DFT results

(010) monoclinic ordered PdGe0.5Si0.5 surface in #11, thickness t = 5.2 Å / r2SCAN meta-GGA / workfunction 4.55 eV